Calculated properties

## AgP₁₅ (P1̄, #2), Ge incorporated on the P sublattice (GeP)
r2SCAN+rVV10, against HSE06's band edges results
acceptor level above the VBM: 0.68 eV
distance of the deepest charge transition level from the closer band edge: 0.68 eV
defect luminescence band maximum: 0.86 eV
classical carrier capture barrier ΔE_b: 1.67 eV

## Mo₁₅N₁₆ (Cm, #8)
DFT-r2SCAN results
shear modulus of elasticity: 191 GPa
Young modulus: 478 GPa

## Sr₇GeNb₁₆O₃₂ (Cm, #8)
r2SCANh results
net magnetic moment μ: 0.0 μ_B/atom

## ZrFeP (Pnma)
DFT-PBEsol results
shear modulus of elasticity: 131 GPa
Young modulus: 328 GPa

## Sc₅Zr₃N₈ (R3̄m, #166), Cl in an interstitial position (Clᵢ)
DFT-r2SCAN results
remark: with one N atom pushed out of its site
relaxation volume of one Cl interstitial: 24.5 Å^3

## K2Mo3O10 (C2/c), (110) surface
DFT-r2SCAN results
IP: 7.3 eV

## PbSn₄Te₅ (I4/mmm, #139)
r2SCAN+rVV10 results
formation energy per atom: -0.3 eV per atom

## Hg₃In₂Se₆ (C2, #5)
r2SCAN+rVV10 results
hydrogenic donor binding energy: 4.5 meV
effective Bohr radius of a hydrogenic donor: 97.7 Å
total (electronic + ionic) dielectric constant ε_0 for screening of a point charge: 16.4

## Li₄Ni₃V₃Sb₂O₁₆ (Cm, #8)
r2SCAN+U results
crystallographic density D_x: 4.98 g/cm³
decomposition energy (negative if stable): 44 meV per atom

## WMo (Fd3̄m, #227), (110) slab
DFT-r2SCAN results
specific surface energy: 3.3 J m⁻²

## Hf2ZrAl (P63/mmc)
DFT-r2SCAN results
crystallographic density D_x: 9.22 g/cm³
decomposition energy (negative if stable): 220 meV per atom
cohesive energy per atom: 5.57 eV per atom
total density of states (TDOS) at E_F: 1.04 per eV per atom

## Zn₂HfO₄ (P4₁22, #91)
DD-r2SCANH with spin-orbit coupling results
calculated band gap E_g: 5.7 eV